According to r2SCAN on r2SCAN+rVV10 geometries, one CH4 molecule in hydrogenated amorphous carbon with 36 atomic percent hydrogen (simulated as C96H54) (remark: not checked against measurements; the glass is a bond-switching model; in some cells a lower path may be missing) has a median permeation activation energy E_P (5 cells, maximum along the most favorable pathway through the glass, measured from the free gas) of 2.74 eV and a median E_a for diffusion (highest transition state on the easiest route through the glass vs. the most stable site, n = 5 cells) of 2.57 eV. According to HSE, a N dopant on a Te site in 2H-molybdenum(IV) telluride in P63/mmc, #194 has a d_NN(N–Mo) at q = 0 of 1.97 angstrom, a displacement of N from the lattice site in charge state 0 of 0.95 angstrom, a d_NN(N–Mo) at q = -1 of 1.97 angstrom and a displacement of N from the lattice site in charge state -1 of 0.92 angstrom. According to rev-vdW-DF2, the SiH3N(C(CH3)(NCH3))(CH3) adsorbate on the Ru(10-15) slab (remark: this method missed its lab check) has an adsorption energy E_ads (negative = bound) of -4.70 eV and a formation energy ΔE_f with respect to gaseous CH4, NH3, SiH4 and H2 of -0.43 eV. According to LAK + Landauer transport, C at the asymmetric Σ75 52.2° GB with planes (3 -4 0)/(2 -11 10) in face-centred cubic Rh (lowest arrangement found, 1.85 solute atoms per nm²) (remark: the same calculation in r2SCAN missed its lab check on pure metals' clean boundaries) has a ΔRA relative to the clean boundary of 0.032 fΩ m², an ASR (area-specific resistance) of 0.435 fΩ m², an average electron reflection coefficient, incident from the (3 -4 0) grain of 50.7 %, an average electron reflection coefficient, incident from the (2 -11 10) grain of 50.2 % and an area-normalised Landauer conductance, G/A of 1.161 ×10¹⁵ S/m². At the r2SCAN ΔSCF on r2SCAN+rVV10 geometries level, a C atom (bonded to O and 2 C, and to Si of the surface) of intact adsorbed acetone on clean CoSi2(111) with the surface stacking sequence Si/Co/Si (coverage 0.91 per nm²) (remark: not checked against measurements; a bond of the surface opens) shows a core-level C 1s binding-energy shift (relative to C bonded to O and 2 C in gaseous acetone, after adding the adsorbate-free surface's work function) of -3.35 eV, an initial-state part of the C 1s shift (relative to C bonded to O and 2 C in gaseous acetone, after adding the adsorbate-free surface's work function) of 0.01 eV and a final-state (screening) part of the C 1s shift (relative to C bonded to O and 2 C in gaseous acetone, after adding the adsorbate-free surface's work function) of -3.36 eV. At the ωB97X-D3(BJ) level, gaseous Rh(acac)(C2H4)2⁻ (doublet, anion of: (acetylacetonato)bis(ethylene)rhodium) shows a largest C2H4-Rh-O angle of 113 degrees and a ∠O–Rh–O of 85 deg. According to r²SCAN, a Pt dopant on a Si site in beta-trisilicon tetranitride (in its lowest form at each charge) (remark: the supercell may bias an open shell's anisotropy; not checked against measurements) has a linear strain dependence of the formation energy under in-plane biaxial tension on (001), defect charge +1, Fermi level pinned at the valence band edge of -168 meV/%, a rate of change of the formation energy with uniaxial-stress tensile strain along [100], q = +1, Fermi energy at the valence band edge, lowest value over orientations of -169 meV/% and a max. dE_f/dε over orientations (uniaxial stress ∥ [100], tensile ε > 0, q = +1, E_F = E_VBM) of 25 meV/%. At the LDA + Landauer transport level, Co at the Σ3 (111)[1-10] symmetric tilt grain boundary (coherent twin) in fcc Cu (substituting for Cu, 3.01 solute atoms per nm²) (remark: the same calculation in r2SCAN missed its lab check on pure metals' clean boundaries; the solute hardly binds there; the solute's site lies off the boundary plane; the functionals differ widely on the added resistance; what a magnetic solute adds depends strongly on the functional; may not be converged) shows a ΔRA relative to the clean boundary of 0.236 fΩ m², an ASR (area-specific resistance) of 0.261 fΩ m², a 1 − T̄ (T̄ = mean electron transmission probability) of 22.5 % and an area-normalised Landauer conductance, G/A of 0.8644 ×10¹⁵ S/m². At the ωB97X-D3(BJ) level, the product complex of the gas-phase protolysis Ru(C2H5)Cp(CO)2 + HI → Ru(C2H5)I(CO)2 + CpH (singlet) shows a H–C distance (bond formed in the reaction) of 1.11 angstrom and a bond order (Mayer) of the H–C bond formed on going from reactants to products of 0.91. At the r2SCAN-D4//ωB97X-D3(BJ) level, the gas-phase dissociative electron attachment e⁻ + AlH(OtBu) → AlH⁻ + OtBu (remark: not checked against measurements) shows a 0 K thermochemical threshold energy of 3.24 eV. At the B2GP-PLYP-D3(BJ)//ωB97X-D3(BJ) level, gaseous RhCp(cod) (name: (1,5-cyclooctadiene)(cyclopentadienyl)rhodium) (remark: not checked against measurements) shows a vertical ionization potential of 7.04 eV and an adiabatic IE of 6.74 eV. At the rev-vdW-DF2 level, double-layer α-In2Se3 with an AbBcA lower layer (4-fold side down) and a BaCcB upper layer (4-fold side up) (at +2% biaxial strain, sites lettered from the bottom, anions in capitals) (remark: not checked against measurements) shows a valence-band maximum (VBM) vs. vacuum above the slab of -5.251 eV and a conduction-band minimum (CBM) measured from the upper-surface vacuum level of -4.956 eV. According to r2SCAN-D4//ωB97X-D3(BJ), electron ionization of gaseous CuCl(CO) with neutral loss of CuCl to leave CO⁺ and 2 free electrons (remark: not checked against measurements) has a 0 K thermochemical threshold energy of 16.10 eV. According to r²SCAN, an O atom (bonded to 2 Ga and 1 Zn; 3.07 Å from the defect) at interstitial H (charge -1; as a hydroxyl; nearest metals Ga at 2.4 Å, Ga at 2.5 Å, Zn at 2.5 Å, Zn at 3.2 Å and In at 3.4 Å) in amorphous InGaZnO4 of low density (4.75 g/cm³) (remark: such values missed their lab check; a learned potential made the glass; metals trap two of the electrons, and in HSE06 such forms are almost never as stable as charge +1; includes a lasting rearrangement of the glass) has an oxygen-17 quadrupolar coupling C_Q of 5.21 MHz and an asymmetry parameter of the nuclear quadrupole interaction of 0.53. At the harmonic transition-state theory on r2SCAN+rVV10//rev-vdW-DF2 level, the splitting of Al(CH3)3* into Al(CH3)2* and CH3* on the aluminum-terminated (001) face of theta-CuAl2 already bearing 2.2 acetylacetonate groups per square nanometer (1.83 nm² cell, acac: acetylacetonate) (remark: the same calculation in rev-vdW-DF2 missed its lab check on clean surfaces' barriers; the surface itself rearranges; the layer rearranges into a higher form than its reference, and a lower one may exist; the layer has a lower arrangement that the search missed; the barrier may be too low, as DFT didn't follow the whole path; getting through the layer probably has a higher barrier) shows a base-10 logarithm of the per-site reverse rate constant in s⁻¹ at 300 °C and unit coverages of -1.3. According to HSE, interstitial C in alpha-aluminum(III) oxide in R-3c, #167 (charge +3, spin 1/2, about C1 symmetry) (remark: a lower, rearranged state exists) has a total aluminum spin population of 0.03 electrons, a total carbon spin population of 0.65 electrons and a total oxygen spin population of 0.33 electrons. At the RPBE on rescaled r2SCAN geometries level, a freestanding [100]-oriented nanowire, 1.01 nm in diameter, of W (wolfram) in Im-3m, #229 (16 atoms per repeat, 300 K, current along the wire) (remark: not checked against measurements) shows a ballistic conductance of 13.8 G₀, a ballistic conductance per unit area of 1.31 ×10¹⁵ S/m², a conductance per unit cross section relative to bulk in the ballistic limit of 1.45 and a conductivity normalised by its bulk value at the same constant τ of 0.965. At the ωB97M-V//r2SCAN+rVV10 level, α-cristobalite SiO2(101) with 4.9 Cl per nm² and adsorbed HfCl4 (coverage 0.61 per nm², intact) (remark: not checked against measurements) shows an adsorption energy (negative if bound) of -0.45 eV. According to HSE, a vacancy of Zn next to interstitial H in wurtzite ZnO in P63mc (charge +1, spin 1, about Cs symmetry, nucleus: Zn with 4 O at 1.94 to 2.02 Å, 2.02 Å from the atom with the most spin, mean of 2 alike) (remark: the isotropic part lacks core polarization) has a ⁶⁷Zn Fermi contact parameter a of -9.65 MHz and a ⁶⁷Zn dipolar hyperfine coupling T (A∥ = a_iso + 2T) of 1.18 MHz. According to CCSD(T)//ωB97X-D3(BJ), the IrO3 + O⁺ + 2e⁻ channel in the electron ionization of gas-phase IrO4 (remark: not checked against measurements; some of this molecule's thresholds have a large triples correction; spin-contaminated) has a 0 K thermochemical threshold energy of 16.13 eV. According to HSE06 on r2SCAN geometries, an O atom (bonded to 2 In, 1 Ga and 1 Zn; 3.88 Å from the defect) at interstitial H (charge +1; as a hydroxyl; nearest metals Zn at 2.4 Å, In at 2.5 Å, Ga at 2.5 Å, Ga at 2.5 Å and Zn at 2.6 Å) in a-InGaZnO (In:Ga:Zn = 2:1:2) (remark: such values missed their lab check; a learned potential made the glass) has an oxygen-17 quadrupolar coupling C_Q of -3.95 MHz. At the DD-PBE0 level, oxygen vacancy point defect in non-crystalline In2O3 (180-atom sample no. 4, Fermi level at the conduction band minimum, against ½O2) (remark: a learned potential made the glass; not checked against measurements) shows a formation energy at the most stable site in charge state +2 of 1.61 eV. According to PBE0-D3(BJ)//ωB97X-D3(BJ), the EI fragmentation pathway ZnF + e⁻ → Zn⁺ + F + 2e⁻ (gas phase) (remark: not checked against measurements) has a 0 K thermochemical threshold energy of 12.19 eV. At the ωB97X-V level, the transition state of the gas-phase silylation MoCl5 + SiH4 → Mo(SiH3)Cl4 + HCl (doublet path) shows an interatomic distance R(Mo-Cl) of the cleaving bond of 2.63 angstrom, a Mayer bond order (MBO) of the Mo–Cl bond being broken of 0.62, an interatomic distance R(H-Si) of the cleaving bond of 1.77 angstrom, a Mayer bond order (MBO) of the H–Si bond being broken of 0.27, an incipient Mo–Si bond distance of 2.78 angstrom and a Mayer bond order between the bond-forming Mo and Si atoms of 0.63. According to B2GP-PLYP-D3(BJ)//ωB97X-D3(BJ), the fragmentation of an isolated CoI(CO)2 molecule into CoI(CO)⁻ and CO upon electron attachment (remark: not checked against measurements) has a 0 K thermochemical threshold energy of -0.42 eV. At the r2SCAN+rVV10 level, antimony-doped wurtzite GaN (25% of cation sites) (stress-free, one quasi-random Ga36Sb12N48 cell) shows an average Born effective charge of Ga perpendicular to the c axis of 2.85 e, a mean BEC of Ga along c of 2.96 e, an average Born effective charge of Sb perpendicular to the c axis of 3.18 e, a mean BEC of Sb along c of 3.36 e, an average Born effective charge of N perpendicular to the c axis of -2.93 e and a mean BEC of N along c of -3.06 e. According to HISS, an O dangling bond (backed by one Si) with F in place of the O near the interface of SiO2 on Si0.75Ge0.25(110) strained to Si (5.8 Å into the amorphous SiO2 from interface 1) (remark: one site in one model; shallow levels aren't counted) has a sole stable charge state within the Si0.75Ge0.25 band gap of 0.00 e. At the scalar-relativistic r2SCAN level, an isolated neutral Sc–Tc atom pair (lowest electronic state found, relative to the separate atoms) (remark: not checked against measurements; r2SCAN's free Tc atom has a configuration that isn't the lowest in CCSD(T)) shows an E_int at R = 1.5 Å of 3.741 eV, an E_int at R = 1.6 Å of 0.472 eV, an E_int at R = 1.8 Å of -2.441 eV and an E_int at R = 2 Å of -3.115 eV. At the PBE0-D3(BJ)/SMD//B3LYP-D4 with no outer waters level, the aqueous conversion of [CaCl(OH)(H2O)5] (distorted pentagonal bipyramidal, singlet) to [CaCl(OH)(H2O)3] (trigonal bipyramidal, singlet) (balanced by liquid water) (remark: not checked against measurements) shows a standard Gibbs energy change (ΔG°, 25 °C) of 8.8 kJ/mol. According to r2SCAN+rVV10, a 3-atom Ag cluster on Al(111) (lowest form found, unreacted with the surface) (remark: this method missed its lab check) has a cluster binding energy per atom vs. separated adatoms on the surface (positive = bound) of 0.27 eV, an E_(N−1) + E_1 − E_N (adsorbed clusters and isolated adatom) of 0.50 eV, an energy per metal atom referenced to the bulk phase of the metal of 0.51 eV and an average binding energy per atom of the supported cluster, free-atom reference (positive = bound) of 2.67 eV. At the r2SCAN+rVV10 level, the reaction C2H2(g) → C2H2* (addition to dangling bonds; one C atom bonds to each site) at the two atoms of one dimer (bare Si and bare Si) on otherwise H-covered Si(001) with a (2×1) reconstruction (2.36 nm² cell) shows a ZPE(adsorbed state before reaction) − ZPE(separated reactants) of 0.01 eV and a ZPE correction to the reaction energy, separated reactants → product of 0.14 eV. According to ωB97X-D3(BJ), the protonolysis reaction SiCl4(g) + H2O2(g) → SiCl3OOH(g) + HCl(g) has a r(Si–O) for the bond formed in the first product of 1.66 angstrom, a Mayer's bond order for the new silicon-oxygen bond in the first-listed product of 1.26, a Hirshfeld charge q(Si) in the first product of 0.39 e, a r_H–Cl (new bond in product 2) of 1.28 angstrom and a Mayer bond order between the newly bonded H and Cl atoms in the second product of 0.99.